DFT results

SrAu3Al2 in P6/mmm was studied in HSE06 hybrid DFT (remark: without LO-TO splitting), where its ω_max(Γ) equals 299 1/cm.
HfZrTiNi4As3P in Pm ((001) in-plane biaxial strain of +2%) was studied in MACE-MPA-0 (machine-learned potential), where its strain-induced change in total energy equals 8.050 meV per atom and its mean in-plane normal stress in the tension-positive convention equals 4.057 GPa.
Within HSE06 hybrid DFT, CaLaYCu6 in P6/mmm is found to have a mean density of states in a window of roughly ±0.4 eV centred on E_F of 0.516 states/eV per atom.
Within DFT-LDA, Y3ScAl4 in Im-3m (remark: doubtful: it includes the strain energy of another functional's geometry) is found to have a heat of formation of -0.43 eV per atom.
Within MACE-MPA-0+D3(BJ) (machine-learned potential), C6H6N2O2Te in P-1 (remark: without LO-TO splitting) is found to have an ω_max(Γ) of 3347 1/cm.
Within DFT-LDA, Ti2CrRu in Fm-3m is found to have a computed bandgap energy of 0.00 eV.
Within rVV10, TaNbWMo in P4mm is found to have a mean density of states in a window of roughly ±0.4 eV centred on E_F of 0.754 states/eV per atom.
CoNi5Cu4 in P4/mmm (uniaxial strain ε = -1.6% along [100]) was studied in EAM (force field), where its cell volume per atom equals 11.2 Å3/atom.
SiCl3 in R-3 (shear strain of +2.25% between the [1-100] and [11-20] directions) was studied in HSE06+D3, where its mean NN distance equals 2.028 Å, its minimum first-shell distance around Cl equals 2.027 Å and its longest Cl–neighbour distance in the first coordination sphere equals 2.028 Å.
Within DFT (PBEsol), Fe3Cu2 in R-3m (remark: not the ground state) is found to have a heat of formation of 0.11 eV per atom.
B4AlP3As2 in Imm2 was studied in PBE0, where its computed min. direct gap equals 2.365 eV.
InAl5NAs5 in Pmm2 was studied in r2SCAN meta-GGA, where its cell volume per atom equals 21.2 Å3/atom.
KRuO3 in R-3 (+4.5% biaxial strain in the (0001) plane, other dimensions held) was studied in DFT (PBEsol), where its strain-induced change in total energy equals 51.43 meV per atom and its mean in-plane normal stress in the tension-positive convention equals 12.36 GPa.
Within MS2, Cu2GeAs2 in I-42d is found to have a cell volume per atom of 18.3 Å3/atom.
Within rev-vdW-DF2, molybdenum diphosphide in C2/m (+2.4% [001] uniaxial strain, lateral dimensions fixed) is found to have a mean density of states in a window of roughly ±0.2 eV centred on E_F of 0.242 states/eV per atom.
Hf4FeCuP2 in Pm (uniaxial strain ε = +2% along [001]) was studied in r2SCAN meta-GGA, where its cell volume per atom equals 16.4 Å3/atom.